{"formula": "Sr7Ca2O9", "sg": "P2/m", "xc": "DFT (r2SCAN)", "ΔE_f [eV atom⁻¹]": -3.0}
{"formula": "BeSiAs2", "sg": "Pca21", "xc": "hybrid DFT (HSE06)", "calculated energy gap [eV]": 1.7}
{"formula": "KIrTe3", "sg": "P21/m", "xc": "hybrid DFT (HSE06)", "calculated energy gap [eV]": 0.0}
{"formula": "Al2GeTe2", "sg": "P-3m1", "xc": "QSGW with the vertex", "QP energy gap at the vertex-corrected QSGW level [eV]": 1.72, "minimum direct band gap from QSGW with vertex corrections [eV]": 1.72}
{"formula": "LuRhO3", "sg": "Pca21", "xc": "DFT (r2SCAN)", "V/N [A^3/atom]": 12}
{"formula": "Sr3AsN", "sg": "Pnma", "case": "(001) surface", "xc": "DFT (r2SCAN)", "remark": "perhaps lowered by a distortion", "surface formation energy [J m-2]": 0.7}
{"formula": "FeZr4Ru3Te4", "sg": "Pm", "xc": "r2SCAN+rVV10", "D_calc [g/cc]": 9.23, "E_compound − E_competing phases [meV per atom]": 284, "atomization energy per atom [eV atom⁻¹]": 5.43, "density of states at the Fermi level [per eV per atom]": 0.31}
{"formula": "lithium iron(III) oxide", "sg": "C2/m", "xc": "DFT (r2SCAN)", "calculated energy gap [eV]": 0.5}